## a-SiO<sub>2</sub> (4.1 OH/nm²), (cyclopentadienyl)trimethoxohafnium adsorbed on a full inhibitor layer of acetic acid (bound by AcOH + OH* → C2H3O2* + H2O; 3.4 per nm²), less one molecule per cell,, 1.45 nm² supercell
HSE06-D3(BJ)//r2SCAN+rVV10 results
remark: not checked against measurements; one patch of a glass that a learned potential made; the slab has a lower form
molecular ΔE<sub>ads</sub> (negative for binding): -1.04 eV

## bare C54-TiSi2(001), HfCl4 adsorbed on a full inhibitor layer of butylphosphonic acid (bound by BuPO3H2 → PC4H10O3* + H*; 3.8 per nm²), less one molecule per cell,, 1.57 nm² cell
optB88-vdW//r2SCAN+rVV10 results
remark: not checked against measurements; includes a rearrangement of the surface; the slab has a lower form
molecular ΔE<sub>ads</sub> (negative for binding): -2.01 eV